Computed values

bare zinc-blende ZnS(110), etch step CH3Cl(g) → CH3 (on 1 S) + Cl (on 1 Zn) (CH3Cl breaking its C-Cl bond), surface unit cell of 1.22 nm² by r²SCAN+rVV10 -> ZPE correction to Ea (from the adsorbed state) -0.02 eV, zero-point energy correction to the transition-state energy, relative to the separated reactants 0.01 eV, zero-point correction to the adsorption energy before reaction 0.04 eV, ZPE correction to the reaction energy (separated reactants → product) 0.03 eV
β-Si3N4(0001) surface with 6.0 NH2/nm² and 6.0 NH/nm², reaction N-H* + Si2H6 → N-SiH2(SiH3)* + H2 (first ligand exchange), 1.50 nm² surface cell by r²SCAN+rVV10 -> ZPVE correction to ΔE‡ referenced to the adsorbed reactants -0.14 eV, zero-point energy correction to the transition-state energy relative to the separated reactants -0.10 eV, zero-point energy correction to the adsorption energy before reaction 0.04 eV, ZPE correction to the reaction energy from separated reactants to separated products -0.18 eV
bare TaC(100), etch step HF(g) → F (on 1 Ta) + H (on 1 C) (HF breaking its H-F bond), 1.29 nm² cell by r²SCAN+rVV10 -> ZPE correction to Ea (from the adsorbed state) -0.10 eV, zero-point energy correction to the transition-state energy, relative to the separated reactants -0.06 eV, zero-point correction to the adsorption energy before reaction 0.04 eV, ZPE correction to the reaction energy (separated reactants → product) 0.01 eV
amorphous SiO2 with an areal fluorine density of 4.1 atoms/nm², etch step (*O)3SiF + HF(g) + H2O(g) → (*O)2SiF2 + *OH + H2O(g) (HF breaking the Si-O back bond, with H2O as the proton's relay), fourfold-coordinated Si, initially 1.56 Å from F and 1.61/1.62/1.64 Å from its O neighbors, 1.64 Å bond dissociates, 1.45 nm² simulation cell by r²SCAN+rVV10 (remark: one patch of a glass that a learned potential made; one site of one small amorphous model; the surface is metastable, as it has a lower form) -> barrier ZPE correction (referenced to the adsorbed initial state) -0.03 eV, ZPE correction to the transition-state energy relative to the separated reactants 0.14 eV, zero-point contribution to the pre-reaction co-adsorption energy of the two molecules 0.17 eV, ZPE correction to the reaction energy (separated reactants → separated products) 0.08 eV
adsorbate-free InAs(001)-β2(2×4), reaction Zn(CH3)2(g) → ZnCH3* + CH3* (dissociative adsorption; ZnCH3 goes to the As atom and CH3 to the In atom) at a threefold atom at the trench's edge and the dimer atom that it bears (bare In and bare As), surface cell area 2.96 nm² by r²SCAN+rVV10 -> zero-point vibrational contribution to the activation energy out of the adsorbed precursor state 0.00 eV, zero-point energy correction to the transition-state energy relative to the separated reactants 0.02 eV, zero-point energy correction to the adsorption energy before reaction 0.02 eV, ZPE correction to the reaction energy, separated reactants → product 0.04 eV
otherwise clean Si0.5Ge0.5(001)-2×1, reaction Cl* + H* → HCl(g) (recombinative desorption) at the two atoms of one dimer (Si-Cl and Si-H), 2.46 nm² cell by r²SCAN+rVV10 (remark: one random arrangement of the alloy; the saddle may be that of another motion) -> ΔE_ZPE of activation -0.06 eV
(2×1) Si(100) with one chlorine atom chemisorbed on each atom of the surface dimers, etch step FNO(g) → F (held as an anion, near the surface but with no covalent bond to it) + NO (near the surface, with no covalent bond to it), with none of the surface's bonds parted, where the NO is held as a cation (the first reaction of FNO near the Si-Si back bond of (*Si)2(*SiCl)SiCl), 1.18 nm² supercell by r²SCAN+rVV10 (remark: the saddle may be that of another motion) -> barrier ZPE correction (referenced to the adsorbed initial state) -0.01 eV, ZPE correction to the transition-state energy relative to the separated reactants 0.02 eV
(0001) LaF3 surface, ligand transfer F* + HCOOH → HCOO* + HF, which hands HCOO to a top La atom (originally bonded to 9 F), surface unit cell of 1.33 nm² by r²SCAN+rVV10 (remark: the saddle may be that of another motion) -> ZPE correction to Ea (from the adsorbed state) -0.05 eV, zero-point energy correction to the transition-state energy, relative to the separated reactants 0.00 eV
(001)-(2×1) surface of Ge, clean away from the reaction site, reaction SiH2CH3* → SiH(CH3)* + H* (decomposition of an adsorbed fragment; the group's H moves to a surface Ge atom that is bonded to its site, and its Si atom bonds to a surface Ge atom that is bonded to its site) at neighbouring atoms of two dimers in one row (Ge-SiH2CH3 and Ge-H), surface cell area 2.56 nm² by r²SCAN+rVV10 (remark: the reference surface relaxed to a lower form) -> ΔE_ZPE of activation -0.06 eV
H-passivated GaN(0001), except at the reaction site, reaction H2O(g) + C2H5* → OH* + C2H6(g) (exchange with a surface group; the molecule's H atom bonds to the surface group's C atom, and the rest of the molecule stays on the surface) at a surface Ga atom, 0.75 ML H coverage, H on an adjacent Ga, 1.05 nm² surface cell by r²SCAN+rVV10 -> zero-point vibrational contribution to the activation energy out of the adsorbed precursor state -0.12 eV, zero-point energy correction to the transition-state energy relative to the separated reactants -0.01 eV, zero-point energy correction to the adsorption energy before reaction 0.11 eV, ZPE correction to the reaction energy, separated reactants → separated products 0.04 eV
clean α-Al2O3(0001), etch step NF3(g) → F (on 1 Al) + NF2 (on 1 O), with the surface's O-Al and O-Al formed (NF3 breaking its N-F bond), surface unit cell of 1.37 nm² by r²SCAN+rVV10 -> ZPE correction to Ea (from the adsorbed state) -0.04 eV, zero-point energy correction to the transition-state energy, relative to the separated reactants 0.01 eV, zero-point correction to the adsorption energy before reaction 0.05 eV, ZPE correction to the reaction energy (separated reactants → product) 0.04 eV
clean anatase (101) face of TiO2, reaction SiH2Cl2 → SiH2Cl* + Cl* (dissociative adsorption), 1.16 nm² surface cell by r²SCAN+rVV10 (remark: other bonds change too) -> ZPVE correction to ΔE‡ referenced to the adsorbed reactants -0.01 eV, zero-point energy correction to the transition-state energy relative to the separated reactants 0.01 eV, ZPE correction to the reaction energy, separated reactants to product 0.03 eV
clean (110) facet of In0.5Ga0.5As, etch step CH2F2(g) → CH2F (on 1 As) + F (on 1 Ga) (CH2F2 breaking its C-F bond), 1.46 nm² supercell by r²SCAN+rVV10 (remark: the alloy is an ordered stand-in) -> barrier ZPE correction (referenced to the adsorbed initial state) -0.05 eV, ZPE correction to the transition-state energy relative to the separated reactants -0.03 eV, ZPE correction to the reactant adsorption energy 0.02 eV, zero-point energy correction to the reaction energy relative to the separated reactants -0.02 eV
bare AlN(10-10), etch step *AlCl + Cl2(g) → *AlCl-Cl + Cl (on 1 Al), where Cl is shared with Al (Cl2 splitting its Cl-Cl bond; once the site has reacted with 1 Cl2), 0.93 nm² cell by r²SCAN+rVV10 (remark: the saddle covers only a later part of the step) -> zero-point correction to the activation barrier (from the start of the path) -0.01 eV, ZPE correction to the transition-state energy relative to the separated reactants 0.02 eV
clean GaSb(110) surface, reaction GaCl3(g) → GaCl2* + Cl* (dissociative adsorption; GaCl2 goes to the Sb atom and Cl to the Ga atom) at two bonded surface atoms (bare Ga and bare Sb), surface cell area 1.58 nm² by r²SCAN+rVV10 -> zero-point vibrational contribution to the activation energy out of the adsorbed precursor state -0.01 eV, zero-point energy correction to the transition-state energy relative to the separated reactants 0.01 eV, zero-point energy correction to the adsorption energy before reaction 0.02 eV, ZPE correction to the reaction energy, separated reactants → product 0.01 eV
hydroxylated monoclinic ZrO2(-111) surface bearing 4.5 bridging OH per nm², reaction O-H* + Zr(MeCp)2Me(OMe) → O-Zr(MeCp)2Me* + MeOH (first ligand exchange), 1.33 nm² surface cell by r²SCAN+rVV10 -> ZPVE correction to ΔE‡ referenced to the adsorbed reactants -0.12 eV, zero-point energy correction to the transition-state energy relative to the separated reactants -0.10 eV, ZPE correction to the reaction energy from separated reactants to separated products -0.04 eV